Calculated properties

rhombohedral Bi<sub>2</sub>Se<sub>3</sub> (#166), Mg<sub>i</sub> center / r²SCAN+rVV10 with HSE06 band edges (remark: a further charge may be stable; a lower state may be missing; this method missed its lab check) / highest stable charge state: 2 e / lowest stable charge state: 0.00 e
a-Ga<sub>2</sub>O<sub>3</sub>, O atom (bonded to 3 Ga at 1.86 to 2.03 Å), defect-free, quenched sample 8 / HSE06 on r²SCAN geometries (remark: such values missed their lab check; a learned potential made the glass) / ¹⁷O quadrupole coupling C_Q (eQV_zz/h): 5.25 MHz
the reaction Ir(C2H4)2(Cp)* + H* → Ir(C2H4)2* + CpH* on Ir(100) / optB88-vdW//rev-vdW-DF2 (remark: this method puts whole depositions too far uphill; a bond is so stretched that an adsorbate may be little more than its pieces) / ΔE<sub>rxn</sub> (species adsorbed separately): -3.39 eV
layered hexagonal AlN co-doped with 8.33 cat% Zn and 8.33 cat% Hf, held flat, clamped to the wurtzite phase's (0001) plane at 0% biaxial strain, one quasi-random Al40Zn4Hf4N48 cell / DFT (PBEsol) (remark: not checked against measurements) / ΔE vs. wurtzite film: 322.6 meV per formula unit
Ir in place of one Ta atom in the top plane of the Ta(110) surface / rev-vdW-DF2 (remark: this method missed its lab check on pure metals) / substitutional energy of Ir at the Ta site (μ_Ir and μ_Ta from the pure solids): -1.66 eV / ΔE<sub>seg</sub> (this site minus the equivalent site at 4.6 Å depth): 0.26 eV
oxidative addition reaction Pt(CH<sub>3</sub>)<sub>2</sub>(CO) + N<sub>2</sub>H<sub>4</sub> → Pt(CH<sub>3</sub>)<sub>2</sub>(NH<sub>2</sub>)<sub>2</sub>(CO) in the gas phase / transition-state theory with Eckart tunneling on PBE0-D3(BJ)//ωB97X-D3(BJ) (remark: the same calculation in ωB97M-V missed its lab check on rates; spin-contaminated; may be far slower at low pressure) / log10 of the high-pressure-limit rate constant (cm³ molecule⁻¹ s⁻¹) at 100 °C: -33.9 / log10 of the high-pressure-limit rate constant (cm³ molecule⁻¹ s⁻¹) at 200 °C: -29.8 / log10 of the high-pressure-limit rate constant (cm³ molecule⁻¹ s⁻¹) at 300 °C: -27.1 / log10 of the high-pressure-limit rate constant (cm³ molecule⁻¹ s⁻¹) at 400 °C: -25.1
Al(C2H5)2Cp adsorbed on Al/Ru-terminated RuAl(110) / detailed balance with unit sticking on rev-vdW-DF2 (remark: this method missed its lab check on binding energies; an adsorbate's ring lies on the surface, and has nearly left its metal) / base-10 logarithm of the desorption rate constant in s⁻¹ at 200 °C: -13.8 / base-10 logarithm of the desorption rate constant in s⁻¹ at 300 °C: -7.7 / base-10 logarithm of the desorption rate constant in s⁻¹ at 400 °C: -3.4
GaP, (O<sub>P</sub>–O<sub>P</sub>) defect complex, charge +2, C2v symmetry, local vibrational mode: the 5th highest of 6 found about its light atoms, shared by the defect's O and O, in a phonon gap / DFT (r2SCAN) (remark: its lab check passed, but had no case like this) / harmonic isotopic frequency shift on replacing ¹⁶O with ¹⁸O at both O sites of the defect: -11.9 1/cm
fragmentation of surface-bound AlH(CH<sub>3</sub>)<sub>2</sub> into AlH(CH<sub>3</sub>) and CH<sub>3</sub> adsorbates on Al-terminated Al<sub>3</sub>Ti(110) after preadsorption of 6.4 × 10¹⁴ I atoms/cm², 1.4 nm² cell / rev-vdW-DF2 (remark: this method missed its lab check on clean surfaces' barriers; the layer has a lower arrangement that the search missed; the surface itself rearranges; counts from the reactant's rearranged layer; it binds differently on the clean surface; the clean surface's value is doubtful) / E<sub>TS</sub>(covered) − E<sub>TS</sub>(clean), both relative to the gas phase: 1.06 eV
Ge, (Ga<sub>Ge</sub>–S<sub>Ge</sub>) defect complex, net spin 1 μB at charge 0 and 0 μB at charge -1 / hybrid DFT (HSE06) (remark: it has rearranged away from the named sites; one vibration describes it poorly; such values missed their lab check) / electron–phonon coupling strength (Huang–Rhys factor) in charge state 0, from the geometry of charge state -1: 55 / effective phonon energy at charge 0, 0/-1 configuration coordinate: 11 meV / electron–phonon coupling strength (Huang–Rhys factor) in charge state -1, from the geometry of charge state 0: 17 / effective phonon energy at charge -1, 0/-1 configuration coordinate: 13 meV
amorphous In-Zn oxide (In:Zn = 2:1), In atom (bonded to 6 O and 1 H; to 6 O without the defect; 2.37 Å from the defect) at interstitial H (charge -1; as H on metal; nearest metals In at 1.8 Å, In at 2.1 Å, In at 2.4 Å, Zn at 3.0 Å and Zn at 3.1 Å) / LAK on r²SCAN geometries (remark: such values missed their lab check, which had only other elements; a learned potential made the glass; usually not the lowest form at this charge; the sign means little, as η is near 1) / ¹¹⁵In quadrupolar coupling constant C_Q: -146 MHz
Si(100)-(2×1), with one NH2 and one H on each dimer, and every NH2 on the same side of the row, surface N atom (bonded to 2 H and Si, and to In of the adsorbate; 0.1 Å below the adsorbate-free surface's top heavy atom) beside the adsorbed product of the step N-H* + InMe3 → N-InMe2* + CH4, coverage 0.85 per nm² / PBEsol ΔSCF on r²SCAN+rVV10 geometries (remark: its lab check passed, but had no case like this; the product may have lower forms) / N 1s core-level binding energy (CLBE, from the surface's pre-adsorption vacuum level, aligned to one measured peak): 403.26 eV